According to LDA, Ga2TeSe (space group P-6m2) (under uniaxial strain of +2.4% in the [11-20] direction) has a volume of 26.2 Å³/atom.